Relaxed structures from a DFT study of Mo((CH3)3CN)(N(CH3)2) adsorbed on Mo/Si-terminated tetragonal MoSi2(110)

They can include metastable forms and reference structures, such as a clean host or a free molecule. Learned potentials proposed many of the starting structures, and made any amorphous part.

A slab (C6H15Mo29N2Si56), relaxed in rev-vdW-DF2 with the first 42 atoms held:
108
Lattice="12.0174 0 0 -6.0044 10.4182 0 0 0 25" pbc="T T F"
Si 10.746 0.245 6
Mo 8.155 0.744 6
Si 5.564 1.243 6
Si 3.021 1.733 6
Mo 0.43 2.232 6
Si 9.857 2.732 6
Si 7.314 3.222 6
Mo 4.723 3.721 6
Si 2.132 4.22 6
Si -0.411 4.71 6
Mo -3.002 5.209 6
Si 6.424 5.708 6
Si 3.881 6.198 6
Mo 1.29 6.697 6
Si -1.301 7.197 6
Si -3.844 7.686 6
Mo 5.583 8.186 6
Si 2.992 8.685 6
Si 0.449 9.175 6
Mo -2.142 9.674 6
Si -4.733 10.173 6
Mo 0 0 8.274
Si 9.426 0.499 8.274
Si 6.884 0.989 8.274
Mo 4.293 1.488 8.274
Si 1.702 1.988 8.274
Si -0.841 2.477 8.274
Mo 8.585 2.977 8.274
Si 5.994 3.476 8.274
Si 3.451 3.966 8.274
Mo 0.86 4.465 8.274
Si -1.731 4.964 8.274
Si 7.744 5.454 8.274
Mo 5.153 5.953 8.274
Si 2.562 6.452 8.274
Si 0.019 6.942 8.274
Mo -2.572 7.441 8.274
Si 6.854 7.941 8.274
Si 4.312 8.431 8.274
Mo 1.721 8.93 8.274
Si -0.871 9.429 8.274
Si -3.413 9.919 8.274
Mo 4.727 3.715 10.508
Si 2.144 4.227 10.547
Mo 9.008 5.196 10.527
Mo 1.29 6.699 10.491
Mo 5.589 8.195 10.523
Mo -2.144 9.68 10.512
Si 10.744 0.246 10.621
Mo 8.158 0.756 10.553
Si 5.563 1.244 10.563
Si 3.017 1.731 10.56
Mo 0.426 2.217 10.554
Si 9.855 2.727 10.607
Si 7.317 3.222 10.583
Si -0.41 4.727 10.555
Si 6.428 5.706 10.563
Si 3.879 6.193 10.553
Si -1.302 7.203 10.559
Si -3.85 7.686 10.564
Si 2.99 8.676 10.552
Si 0.436 9.167 10.559
Si -4.734 10.171 10.576
Mo 4.274 1.495 12.706
Mo 0.896 4.512 12.686
Mo 5.153 5.952 12.7
Mo -2.581 7.448 12.703
Mo 1.696 8.884 12.695
Si 6.835 0.956 12.821
Si 1.766 2.081 12.819
Si -0.765 2.669 12.82
Si 5.973 3.487 12.815
Si 3.487 3.983 12.811
Si -1.748 5.035 12.813
Si 7.752 5.464 12.835
Si 2.543 6.464 12.809
Si 0.031 6.938 12.814
Si 6.828 7.941 12.839
Si 4.296 8.344 12.789
Si -0.921 9.424 12.84
Si -3.425 9.891 12.803
Si 9.28 0.371 12.885
Mo 8.592 3.002 12.853
Mo 5.989 10.381 12.887
Mo 10.319 1.532 14.657
N 11.642 0.158 14.877
N 8.677 2.85 15.132
H 7.194 1.349 15.404
H -1.954 4.441 15.482
H 6.669 3.001 15.842
H 6.132 8.045 15.797
H -3.959 9.698 15.787
C 7.522 2.294 15.857
C 9.142 4.02 15.908
H 8.377 4.821 15.905
C 5.986 10.169 16.238
H 1.778 0.975 16.267
H 4.502 8.57 16.279
C 5.577 8.711 16.474
C -4.527 10.352 16.465
H 7.778 2.105 16.919
H 10.095 0.555 17.007
H -0.539 1.744 17.005
H 9.331 3.738 16.963
C 11.187 0.686 17.169
H 5.792 8.415 17.512
H -4.26 10.095 17.502
H 11.364 0.472 18.234

A slab (C6H15Mo29N2Si56), relaxed in rev-vdW-DF2 with the first 42 atoms held:
108
Lattice="12.0174 0 0 -6.0044 10.4182 0 0 0 25" pbc="T T F"
Si 10.746 0.245 6
Mo 8.155 0.744 6
Si 5.564 1.243 6
Si 3.021 1.733 6
Mo 0.43 2.232 6
Si 9.857 2.732 6
Si 7.314 3.222 6
Mo 4.723 3.721 6
Si 2.132 4.22 6
Si -0.411 4.71 6
Mo -3.002 5.209 6
Si 6.424 5.708 6
Si 3.881 6.198 6
Mo 1.29 6.697 6
Si -1.301 7.197 6
Si -3.844 7.686 6
Mo 5.583 8.186 6
Si 2.992 8.685 6
Si 0.449 9.175 6
Mo -2.142 9.674 6
Si -4.733 10.173 6
Mo 0 0 8.274
Si 9.426 0.499 8.274
Si 6.884 0.989 8.274
Mo 4.293 1.488 8.274
Si 1.702 1.988 8.274
Si -0.841 2.477 8.274
Mo 8.585 2.977 8.274
Si 5.994 3.476 8.274
Si 3.451 3.966 8.274
Mo 0.86 4.465 8.274
Si -1.731 4.964 8.274
Si 7.744 5.454 8.274
Mo 5.153 5.953 8.274
Si 2.562 6.452 8.274
Si 0.019 6.942 8.274
Mo -2.572 7.441 8.274
Si 6.854 7.941 8.274
Si 4.312 8.431 8.274
Mo 1.721 8.93 8.274
Si -0.871 9.429 8.274
Si -3.413 9.919 8.274
Mo 8.155 0.743 10.491
Mo 0.437 2.245 10.527
Si 7.301 3.214 10.547
Mo 4.718 3.727 10.508
Mo 5.585 8.179 10.512
Mo -2.149 9.665 10.523
Si 10.746 0.238 10.559
Si 5.566 1.249 10.554
Si 3.017 1.736 10.563
Si 9.855 2.715 10.554
Si 2.128 4.219 10.583
Si -0.411 4.714 10.608
Mo -2.998 5.224 10.554
Si 6.428 5.71 10.56
Si 3.882 6.197 10.564
Mo 1.287 6.686 10.553
Si -1.299 7.195 10.62
Si -3.843 7.688 10.577
Si 3.005 8.692 10.558
Si 0.451 9.184 10.553
Si -4.727 10.174 10.564
Mo 4.291 1.489 12.7
Mo 8.549 2.93 12.686
Mo 5.17 5.946 12.705
Mo 1.745 8.976 12.694
Mo -5.996 10.412 12.703
Si 9.413 0.504 12.813
Si 6.903 0.977 12.809
Si 1.692 1.978 12.835
Si -0.825 2.406 12.811
Si 5.958 3.459 12.81
Si 3.472 3.954 12.815
Si -1.806 4.77 12.827
Si 7.68 5.364 12.817
Si 2.608 6.485 12.824
Si 6.864 7.968 12.804
Si 4.361 8.434 12.839
Si -0.856 9.516 12.792
Si -3.389 9.917 12.839
Mo 0.853 4.439 12.853
Si 0.159 7.074 12.877
Mo -2.549 7.478 12.886
Mo -0.866 5.918 14.657
N -2.22 7.26 14.879
N 0.752 4.568 15.133
H 2.249 6.054 15.421
H -0.648 2.987 15.465
H 7.33 8.021 15.783
H -2.835 9.755 15.819
H 1.033 2.591 15.896
C 0.275 3.398 15.898
H 2.754 4.395 15.853
C 1.909 5.11 15.867
H 7.671 6.332 16.237
C -2.598 7.636 16.24
H -1.188 9.299 16.312
C -4.094 7.382 16.454
C -2.257 9.108 16.495
H 1.648 5.295 16.929
H 0.081 3.675 16.954
H -2.007 5.658 16.991
H -0.675 6.904 17.012
C -1.761 6.726 17.166
H -4.379 7.609 17.494
H -2.495 9.382 17.535
H -1.953 6.919 18.233

A slab (C6H15Mo29N2Si56), relaxed in rev-vdW-DF2 with the first 42 atoms held:
108
Lattice="12.0174 0 0 -6.0044 10.4182 0 0 0 25" pbc="T T F"
Si 10.746 0.245 6
Mo 8.155 0.744 6
Si 5.564 1.243 6
Si 3.021 1.733 6
Mo 0.43 2.232 6
Si 9.857 2.732 6
Si 7.314 3.222 6
Mo 4.723 3.721 6
Si 2.132 4.22 6
Si -0.411 4.71 6
Mo -3.002 5.209 6
Si 6.424 5.708 6
Si 3.881 6.198 6
Mo 1.29 6.697 6
Si -1.301 7.197 6
Si -3.844 7.686 6
Mo 5.583 8.186 6
Si 2.992 8.685 6
Si 0.449 9.175 6
Mo -2.142 9.674 6
Si -4.733 10.173 6
Mo 0 0 8.274
Si 9.426 0.499 8.274
Si 6.884 0.989 8.274
Mo 4.293 1.488 8.274
Si 1.702 1.988 8.274
Si -0.841 2.477 8.274
Mo 8.585 2.977 8.274
Si 5.994 3.476 8.274
Si 3.451 3.966 8.274
Mo 0.86 4.465 8.274
Si -1.731 4.964 8.274
Si 7.744 5.454 8.274
Mo 5.153 5.953 8.274
Si 2.562 6.452 8.274
Si 0.019 6.942 8.274
Mo -2.572 7.441 8.274
Si 6.854 7.941 8.274
Si 4.312 8.431 8.274
Mo 1.721 8.93 8.274
Si -0.871 9.429 8.274
Si -3.413 9.919 8.274
Mo 8.158 0.741 10.508
Mo 0.427 2.233 10.506
Si 7.327 3.22 10.541
Si 2.121 4.221 10.549
Mo -3 5.208 10.509
Mo 1.285 6.698 10.51
Mo 5.58 8.172 10.528
Mo -2.138 9.697 10.533
Si 10.744 0.24 10.562
Si 5.571 1.245 10.574
Si 3.019 1.738 10.585
Si 9.873 2.726 10.555
Mo 4.721 3.718 10.571
Si -0.427 4.715 10.559
Si 6.424 5.708 10.588
Si 3.884 6.198 10.589
Si -1.301 7.201 10.566
Si -3.849 7.689 10.568
Si 2.995 8.682 10.569
Si 0.443 9.175 10.57
Si -4.729 10.17 10.567
Mo 8.603 2.96 12.683
Mo 0.839 4.464 12.691
Mo -2.571 7.453 12.704
Mo 1.712 8.933 12.708
Mo 6.011 10.412 12.701
Si 9.431 0.493 12.831
Si 6.974 0.957 12.807
Si 1.611 1.977 12.8
Si -0.83 2.474 12.845
Si 6.134 3.483 12.803
Si 3.327 4.057 12.838
Si 7.813 5.462 12.81
Si 2.5 6.497 12.803
Si 0.019 6.934 12.835
Si 6.828 7.974 12.839
Si 4.345 8.432 12.834
Si -0.914 9.441 12.845
Mo 4.283 1.51 12.906
Si -1.758 4.976 12.851
Mo 5.153 5.95 12.857
Si -3.372 9.901 12.852
Mo 4.757 3.701 14.711
N 4.25 1.849 14.909
N 5.07 5.806 15.12
H 7.159 5.496 15.447
H 3.008 6.28 15.375
H 2.313 0.038 15.65
C 3.982 6.487 15.84
H 4.137 7.584 15.84
H -1.284 9.706 15.757
C 6.312 6.047 15.881
H 6.569 7.125 15.875
H 1.858 1.687 16.149
C 4.001 1.282 16.236
H 5.989 0.393 16.351
C 2.536 0.846 16.363
C 4.938 0.092 16.476
H 6.193 5.736 16.939
H 3.941 6.155 16.897
H 3.63 3.275 17.073
C 4.302 2.41 17.246
H 5.36 2.73 17.169
H 2.334 0.476 17.38
H -1.205 10.113 17.494
H 4.14 2.089 18.287

A slab (C6H15Mo29N2Si56), relaxed in rev-vdW-DF2 with the first 42 atoms held:
108
Lattice="12.0174 0 0 -6.0044 10.4182 0 0 0 25" pbc="T T F"
Si 10.746 0.245 6
Mo 8.155 0.744 6
Si 5.564 1.243 6
Si 3.021 1.733 6
Mo 0.43 2.232 6
Si 9.857 2.732 6
Si 7.314 3.222 6
Mo 4.723 3.721 6
Si 2.132 4.22 6
Si -0.411 4.71 6
Mo -3.002 5.209 6
Si 6.424 5.708 6
Si 3.881 6.198 6
Mo 1.29 6.697 6
Si -1.301 7.197 6
Si -3.844 7.686 6
Mo 5.583 8.186 6
Si 2.992 8.685 6
Si 0.449 9.175 6
Mo -2.142 9.674 6
Si -4.733 10.173 6
Mo 0 0 8.274
Si 9.426 0.499 8.274
Si 6.884 0.989 8.274
Mo 4.293 1.488 8.274
Si 1.702 1.988 8.274
Si -0.841 2.477 8.274
Mo 8.585 2.977 8.274
Si 5.994 3.476 8.274
Si 3.451 3.966 8.274
Mo 0.86 4.465 8.274
Si -1.731 4.964 8.274
Si 7.744 5.454 8.274
Mo 5.153 5.953 8.274
Si 2.562 6.452 8.274
Si 0.019 6.942 8.274
Mo -2.572 7.441 8.274
Si 6.854 7.941 8.274
Si 4.312 8.431 8.274
Mo 1.721 8.93 8.274
Si -0.871 9.429 8.274
Si -3.413 9.919 8.274
Mo 8.157 0.744 10.501
Mo 0.429 2.24 10.513
Mo 4.724 3.716 10.491
Mo -2.989 5.22 10.521
Si 6.419 5.676 10.542
Mo 1.289 6.702 10.53
Si 10.755 0.257 10.555
Si 5.573 1.245 10.554
Si 3.022 1.74 10.555
Si 9.869 2.737 10.558
Si 7.31 3.21 10.553
Si 2.136 4.227 10.559
Si -0.412 4.715 10.568
Si 3.871 6.203 10.568
Si -1.297 7.193 10.597
Si -3.819 7.697 10.55
Mo 5.57 8.202 10.552
Si 3.001 8.693 10.576
Si 0.458 9.173 10.568
Mo -2.147 9.658 10.556
Si -4.725 10.181 10.621
Si 6.861 7.621 12.622
Si 9.424 0.507 12.745
Mo 4.316 1.505 12.69
Mo 8.592 2.965 12.691
Mo 0.86 4.459 12.711
Mo 5.125 5.868 12.697
Mo 1.757 8.948 12.72
Mo 0.02 0.045 12.802
Si 6.917 1.007 12.821
Si 1.69 2.027 12.803
Si -0.828 2.471 12.835
Si 5.977 3.456 12.819
Si 3.452 3.93 12.793
Si -1.735 4.98 12.838
Si 7.771 5.319 12.802
Si 2.549 6.448 12.845
Si -0.831 9.463 12.796
Si 0.049 6.934 12.857
Mo -2.619 7.443 12.873
Si -3.36 10.099 12.979
Si 4.308 8.389 13.08
N 5.352 9.135 14.425
Mo -4.575 8.754 14.53
N -2.781 7.7 15.123
H -1.459 9.344 15.382
H 9.426 0.571 15.475
H 8.026 5.972 15.474
H 11.094 1.159 15.71
H 2.906 8.519 15.663
C 4.886 9.41 15.832
H -2.284 5.783 15.928
C -3.128 6.498 15.908
H -0.794 7.762 15.899
C -1.708 8.387 15.859
C 10.357 0.411 16.041
H 4.186 7.355 16.084
C 3.828 8.384 16.252
H -5.078 9.963 16.428
H 6.526 8.174 16.629
C 6.146 9.221 16.698
H -2.023 8.59 16.903
H -3.362 6.772 16.957
H 10.136 0.576 17.108
H 3.574 8.503 17.317
H 5.951 9.387 17.768

A slab (C6H15Mo29N2Si56), relaxed in rev-vdW-DF2 with the first 42 atoms held:
108
Lattice="12.0174 0 0 -6.0044 10.4182 0 0 0 25" pbc="T T F"
Si 10.746 0.245 6
Mo 8.155 0.744 6
Si 5.564 1.243 6
Si 3.021 1.733 6
Mo 0.43 2.232 6
Si 9.857 2.732 6
Si 7.314 3.222 6
Mo 4.723 3.721 6
Si 2.132 4.22 6
Si -0.411 4.71 6
Mo -3.002 5.209 6
Si 6.424 5.708 6
Si 3.881 6.198 6
Mo 1.29 6.697 6
Si -1.301 7.197 6
Si -3.844 7.686 6
Mo 5.583 8.186 6
Si 2.992 8.685 6
Si 0.449 9.175 6
Mo -2.142 9.674 6
Si -4.733 10.173 6
Mo 0 0 8.274
Si 9.426 0.499 8.274
Si 6.884 0.989 8.274
Mo 4.293 1.488 8.274
Si 1.702 1.988 8.274
Si -0.841 2.477 8.274
Mo 8.585 2.977 8.274
Si 5.994 3.476 8.274
Si 3.451 3.966 8.274
Mo 0.86 4.465 8.274
Si -1.731 4.964 8.274
Si 7.744 5.454 8.274
Mo 5.153 5.953 8.274
Si 2.562 6.452 8.274
Si 0.019 6.942 8.274
Mo -2.572 7.441 8.274
Si 6.854 7.941 8.274
Si 4.312 8.431 8.274
Mo 1.721 8.93 8.274
Si -0.871 9.429 8.274
Si -3.413 9.919 8.274
Si 9.831 2.721 10.55
Mo 4.724 3.716 10.53
Si -0.406 4.742 10.542
Mo 9.002 5.198 10.521
Mo 1.289 6.702 10.491
Mo 5.584 8.178 10.513
Mo -2.144 9.675 10.501
Si 10.738 0.237 10.621
Mo 8.16 0.76 10.556
Si 5.555 1.245 10.568
Si 3.012 1.726 10.576
Mo 0.443 2.216 10.552
Si 7.31 3.225 10.597
Si 2.142 4.216 10.568
Si 6.425 5.704 10.568
Si 3.877 6.192 10.559
Si -1.297 7.208 10.553
Si -3.856 7.681 10.558
Si 2.99 8.678 10.555
Si 0.44 9.173 10.554
Si -4.742 10.162 10.555
Si -0.849 2.797 12.621
Mo 4.256 1.471 12.72
Mo 0.888 4.55 12.698
Mo 5.152 5.96 12.711
Mo -2.579 7.454 12.691
Mo 1.697 8.914 12.69
Si -3.411 9.911 12.745
Si 6.844 0.956 12.796
Si 3.464 3.971 12.845
Si -1.758 5.1 12.802
Si 7.748 5.439 12.838
Si 2.561 6.488 12.793
Si 0.036 6.963 12.819
Si 6.841 7.947 12.834
Si 4.323 8.392 12.803
Si -0.904 9.412 12.821
Mo 5.992 10.374 12.802
Mo 8.632 2.976 12.872
Si 5.964 3.484 12.857
Si 9.372 0.319 12.981
Si 1.704 2.029 13.079
N 0.661 1.284 14.424
Mo 10.588 1.667 14.53
N 8.792 2.719 15.122
H 7.473 1.074 15.381
H -2.019 4.451 15.474
H -3.451 9.812 15.48
H 3.125 1.857 15.648
H -5.131 9.263 15.718
C 1.127 1.008 15.832
C 7.72 2.031 15.858
H 6.805 2.655 15.897
C 9.136 3.922 15.906
H 8.29 4.636 15.925
C -4.376 9.995 16.045
H 1.871 3.046 16.078
C 2.209 2.01 16.243
H 11.083 0.498 16.444
H -0.487 2.282 16.621
C -0.126 1.23 16.701
H 8.034 1.829 16.902
H 9.369 3.65 16.956
H -4.159 9.829 17.113
H 2.467 1.887 17.307
H 0.069 1.07 17.771
